Calculated properties

crystal; system; functional; remark; C_Q (e²qQ/h) of ²H [MHz]; EFG asymmetry parameter η
amorphous oxide of Ga and Zn in the atomic ratio 2:1; "H atom (of a hydroxyl; nearest O at 0.983 and 2.01 Å; its O has Ga at 1.94 Å (which has 5 O), Ga at 2.01 Å (5 O)) at interstitial H (charge +1; as a hydroxyl; nearest metals Ga at 2.4 Å, Ga at 2.5 Å, Zn at 2.8 Å, Zn at 2.9 Å and Zn at 3.3 Å)"; HSE06 on r2SCAN geometries; "such values missed their lab check, which had only other elements; a learned potential made the glass; includes a lasting rearrangement of the glass"; 0.242; 0.07
amorphous In-Ga-Zn oxide (In:Ga:Zn = 2:1:1); "H atom (neighbours In at 1.81 Å (which has 4 O), In at 1.94 Å (5 O); nearest O at 2.56 and 2.64 Å) at an O vacancy holding two H (charge +2; as one H on metal and a hydroxyl; the missing O was bonded to 3 In; nearest metals In at 1.9 Å, In at 2.1 Å, In at 2.3 Å, In at 3.1 Å and Ga at 3.3 Å)"; LAK on r2SCAN geometries; "such values missed their lab check, which had only other elements; a learned potential made the glass"; 0.064; 0.23
a-InGaZnO4 obtained at a quenching rate of 270 K ps⁻¹; "H atom (of a hydroxyl; nearest O at 0.967 and 2.60 Å; its O has Ga at 1.86 Å (which has 4 O), In at 2.20 Å (5 O)) at interstitial H (charge -1; as a hydroxyl; nearest metals Ga at 2.5 Å, In at 2.7 Å, Zn at 3.0 Å, In at 3.4 Å and In at 3.5 Å)"; LAK on r2SCAN geometries; "such values missed their lab check, which had only other elements; a learned potential made the glass; it may ionize in a larger cell; metals trap two of the electrons, and in HSE06 such forms are almost never as stable as charge +1"; 0.298; 0.07
amorphous oxide with a metal composition of In:Ga:Zn = 3:2:1; "H atom (neighbours In at 1.77 Å (which has 4 O), Zn at 1.93 Å (4 O); nearest O at 2.43 and 2.78 Å) at an O vacancy holding one H (charge +1; as H on metal; the missing O was bonded to 2 In and 1 Zn; nearest metals In at 1.9 Å, Zn at 2.3 Å, In at 2.6 Å, Ga at 2.9 Å and Ga at 3.3 Å)"; HSE06 on r2SCAN geometries; "such values missed their lab check, which had only other elements; a learned potential made the glass; includes a lasting rearrangement of the glass"; 0.071; 0.12
Ga2O3 in the amorphous phase; "H atom (of a hydroxyl; nearest O at 0.968 and 2.74 Å; its O has Ga at 1.94 Å (which has 5 O), Ga at 1.97 Å (5 O)) at interstitial H (charge +1; as a hydroxyl; nearest metals Ga at 2.4 Å, Ga at 2.5 Å, Ga at 3.0 Å, Ga at 3.3 Å and Ga at 3.4 Å)"; LAK on r2SCAN geometries; "such values missed their lab check, which had only other elements; a learned potential made the glass"; 0.293; 0.09
amorphous oxide of In and Zn in the atomic ratio 1:2; "H atom (of a hydroxyl; nearest O at 0.980 and 1.80 Å; its O has In at 2.09 Å (which has 5 O), In at 2.17 Å (6 O)) at interstitial H (charge +1; as a hydroxyl; nearest metals Zn at 2.3 Å, In at 2.6 Å, In at 2.8 Å, In at 2.9 Å and Zn at 3.2 Å)"; HSE06 on r2SCAN geometries; "such values missed their lab check, which had only other elements; a learned potential made the glass"; 0.244; 0.10
amorphous oxide with a metal composition of In:Ga:Zn = 1:4:1; "H atom (of a hydroxyl; nearest O at 0.970 and 2.44 Å; its O has Ga at 1.94 Å (which has 4 O), Zn at 2.04 Å (4 O)) at interstitial H (charge +1; as a hydroxyl; nearest metals Ga at 2.5 Å, Zn at 2.5 Å, In at 3.0 Å, Ga at 3.4 Å and In at 3.4 Å)"; r²SCAN; "such values missed their lab check, which had only other elements; a learned potential made the glass"; 0.289; 0.03
amorphous oxide with a metal composition of In:Ga:Zn = 2:1:2; "H atom (neighbours Zn at 1.79 Å (which has 4 O), In at 1.83 Å (5 O); nearest O at 2.50 and 2.64 Å) at interstitial H (charge -1; as H on metal; nearest metals Zn at 1.8 Å, In at 1.8 Å, Zn at 3.0 Å, Ga at 3.0 Å and In at 3.0 Å)"; LAK on r2SCAN geometries; "such values missed their lab check, which had only other elements; a learned potential made the glass; usually not the lowest form at this charge; includes a lasting rearrangement of the glass"; 0.074; 0.07
amorphous oxide with a metal composition of In:Ga:Zn = 1:3:6; "H atom (neighbours Ga at 1.56 Å (which has 3 O); nearest O at 2.79 and 2.86 Å) at an O vacancy holding one H (charge +1; as H on metal; the missing O was bonded to 1 In, 1 Ga and 1 Zn; nearest metals Ga at 2.0 Å, Zn at 2.3 Å, In at 2.7 Å, Zn at 3.3 Å and Zn at 3.5 Å)"; r²SCAN; "such values missed their lab check, which had only other elements; a learned potential made the glass; includes a lasting rearrangement of the glass"; 0.075; 0.02
amorphous In-Zn oxide (In:Zn = 1:3); "H atom (of a hydroxyl; nearest O at 0.983 and 1.85 Å; its O has Zn at 1.93 Å (which has 4 O), Zn at 2.06 Å (3 O), In at 2.34 Å (6 O)) at interstitial H (charge -1; as a hydroxyl; nearest metals Zn at 2.2 Å, Zn at 2.4 Å, Zn at 2.4 Å, In at 2.6 Å and Zn at 2.7 Å)"; r²SCAN; "such values missed their lab check, which had only other elements; a learned potential made the glass; it may ionize in a larger cell; metals trap two of the electrons, and in HSE06 such forms are almost never as stable as charge +1; includes a lasting rearrangement of the glass"; 0.235; 0.08
amorphous oxide of In and Ga in the atomic ratio 1:5; "H atom (of a hydroxyl; nearest O at 1.004 and 1.58 Å; its O has Ga at 1.88 Å (which has 5 O), Ga at 1.95 Å (6 O)) at interstitial H (charge -1; as a hydroxyl; nearest metals Ga at 2.3 Å, Ga at 2.4 Å, In at 2.6 Å, Ga at 2.8 Å and Ga at 3.0 Å)"; HSE06 on r2SCAN geometries; "such values missed their lab check, which had only other elements; a learned potential made the glass; metals trap two of the electrons, and in HSE06 such forms are almost never as stable as charge +1"; 0.179; 0.08
amorphous oxide with a metal composition of In:Ga:Zn = 2:2:1; "H atom (neighbours In at 1.89 Å (which has 5 O), In at 2.00 Å (5 O); nearest O at 2.52 and 2.55 Å) at interstitial H (charge -1; as H on metal; nearest metals In at 1.9 Å, In at 2.0 Å, Zn at 2.5 Å, Ga at 2.7 Å and Zn at 3.1 Å)"; r²SCAN; "such values missed their lab check, which had only other elements; a learned potential made the glass; usually not the lowest form at this charge; includes a lasting rearrangement of the glass"; 0.038; 0.79
amorphous In-Ga-Zn oxide (In:Ga:Zn = 3:1:1); "H atom (neighbours Ga at 1.67 Å (which has 4 O), In at 2.03 Å (5 O); nearest O at 2.50 and 2.64 Å) at an O vacancy holding two H (charge +2; as one H on metal and a hydroxyl; the missing O was bonded to 3 In and 1 Ga; nearest metals Ga at 1.7 Å, In at 2.3 Å, In at 2.6 Å, In at 2.9 Å and In at 3.3 Å)"; r²SCAN; "such values missed their lab check, which had only other elements; a learned potential made the glass"; 0.058; 0.29
amorphous oxide with a metal composition of In:Ga:Zn = 3:1:2; "H atom (neighbours In at 1.78 Å (which has 5 O), In at 1.96 Å (5 O); nearest O at 2.35 and 2.43 Å) at interstitial H (charge -1; as H on metal; nearest metals In at 1.8 Å, In at 2.0 Å, In at 2.8 Å, In at 3.0 Å and In at 3.4 Å)"; HSE06 on r2SCAN geometries; "such values missed their lab check, which had only other elements; a learned potential made the glass; usually not the lowest form at this charge; includes a lasting rearrangement of the glass"; 0.074; 0.18
amorphous oxide with a metal composition of In:Ga:Zn = 1:1:4; "H atom (of a hydroxyl; nearest O at 0.980 and 2.08 Å; its O has Zn at 1.96 Å (which has 4 O), Zn at 2.01 Å (4 O), In at 2.36 Å (5 O)) at interstitial H (charge +1; as a hydroxyl; nearest metals Zn at 2.3 Å, Zn at 2.4 Å, Zn at 2.5 Å, Zn at 2.6 Å and In at 2.7 Å)"; LAK on r2SCAN geometries; "such values missed their lab check, which had only other elements; a learned potential made the glass"; 0.250; 0.02
amorphous oxide with a metal composition of In:Ga:Zn = 1:3:2; "H atom (neighbours Ga at 1.71 Å (which has 4 O), Zn at 1.72 Å (3 O); nearest O at 2.65 and 2.73 Å) at an O vacancy holding one H (charge +1; as H on metal; the missing O was bonded to 1 In, 1 Ga and 1 Zn; nearest metals Zn at 1.7 Å, Ga at 2.0 Å, In at 2.6 Å, Ga at 3.1 Å and Ga at 3.2 Å)"; LAK on r2SCAN geometries; "such values missed their lab check, which had only other elements; a learned potential made the glass"; 0.068; 0.32
amorphous oxide with a metal composition of In:Ga:Zn = 1:2:1; "H atom (neighbours Ga at 1.56 Å (which has 3 O), In at 2.22 Å (4 O); nearest O at 2.48 and 2.73 Å) at an O vacancy holding one H (charge -1; as H on metal; the missing O was bonded to 1 In, 1 Ga and 1 Zn; nearest metals Ga at 1.7 Å, In at 2.1 Å, Zn at 2.5 Å, Ga at 2.9 Å and Ga at 3.1 Å)"; HSE06 on r2SCAN geometries; "such values missed their lab check, which had only other elements; a learned potential made the glass; it may ionize in a larger cell; metals trap two of the electrons, and in HSE06 such forms are almost never as stable as charge +1"; 0.072; 0.17
amorphous oxide with a metal composition of In:Ga:Zn = 10:1:1; "H atom (of a hydroxyl; nearest O at 1.002 and 1.64 Å; its O has In at 2.12 Å (which has 6 O), In at 2.27 Å (5 O), In at 2.31 Å (6 O)) at interstitial H (charge +1; as a hydroxyl; nearest metals In at 2.7 Å, In at 2.7 Å, In at 2.8 Å, In at 2.8 Å and In at 2.9 Å)"; LAK on r2SCAN geometries; "such values missed their lab check, which had only other elements; a learned potential made the glass"; 0.185; 0.02
amorphous oxide of In and Zn in the atomic ratio 2:1; "H atom (of a hydroxyl; nearest O at 0.967 and 2.45 Å; its O has In at 2.21 Å (which has 6 O), In at 2.28 Å (6 O)) at an O vacancy holding two H (charge +2; as one H on metal and a hydroxyl; the missing O was bonded to 2 In and 2 Zn; nearest metals In at 2.0 Å, Zn at 2.1 Å, In at 2.7 Å, Zn at 3.3 Å and Zn at 3.4 Å)"; HSE06 on r2SCAN geometries; "such values missed their lab check, which had only other elements; a learned potential made the glass"; 0.305; 0.01
amorphous oxide with a metal composition of In:Ga:Zn = 4:2:3; "H atom (of a hydroxyl; nearest O at 0.970 and 2.21 Å; its O has Zn at 2.01 Å (which has 4 O), Zn at 2.26 Å (5 O), In at 2.32 Å (6 O)) at interstitial H (charge -1; as a hydroxyl; nearest metals Zn at 2.3 Å, Zn at 2.5 Å, Zn at 2.7 Å, In at 2.7 Å and In at 2.8 Å)"; LAK on r2SCAN geometries; "such values missed their lab check, which had only other elements; a learned potential made the glass; it may ionize in a larger cell; metals trap two of the electrons, and in HSE06 such forms are almost never as stable as charge +1"; 0.291; 0.08
amorphous oxide with a metal composition of In:Ga:Zn = 5:1:3; "H atom (neighbours In at 1.86 Å (which has 5 O), In at 1.96 Å (4 O); nearest O at 2.52 and 2.77 Å) at an O vacancy holding one H (charge +1; as H on metal; the missing O was bonded to 3 In and 1 Zn; nearest metals In at 2.0 Å, In at 2.2 Å, Zn at 2.2 Å, In at 2.7 Å and In at 3.5 Å)"; r²SCAN; "such values missed their lab check, which had only other elements; a learned potential made the glass"; 0.065; 0.10
amorphous In2O3; "H atom (of a hydroxyl; nearest O at 1.001 and 1.64 Å; its O has In at 2.18 Å (which has 5 O), In at 2.19 Å (5 O), In at 2.29 Å (7 O)) at interstitial H (charge +1; as a hydroxyl; nearest metals In at 2.5 Å, In at 2.5 Å, In at 2.7 Å, In at 2.8 Å and In at 2.9 Å)"; HSE06 on r2SCAN geometries; "such values missed their lab check, which had only other elements; a learned potential made the glass"; 0.185; 0.06
amorphous oxide of In and Zn in the atomic ratio 1:1; "H atom (neighbours Zn at 1.67 Å (which has 3 O), In at 1.84 Å (4 O); nearest O at 2.73 and 2.84 Å) at interstitial H (charge -1; as H on metal; nearest metals Zn at 1.7 Å, In at 1.8 Å, In at 3.1 Å, Zn at 3.1 Å and In at 3.3 Å)"; r²SCAN; "such values missed their lab check, which had only other elements; a learned potential made the glass; usually not the lowest form at this charge; includes a lasting rearrangement of the glass"; 0.082; 0.13
amorphous oxide with a metal composition of In:Ga:Zn = 4:1:1; "H atom (of a hydroxyl; nearest O at 0.974 and 2.45 Å; its O has In at 2.20 Å (which has 6 O), Zn at 2.23 Å (4 O), In at 2.33 Å (6 O)) at interstitial H (charge +1; as a hydroxyl; nearest metals In at 2.6 Å, Zn at 2.6 Å, In at 2.7 Å, In at 2.8 Å and Ga at 3.2 Å)"; r²SCAN; "such values missed their lab check, which had only other elements; a learned potential made the glass"; 0.280; 0.01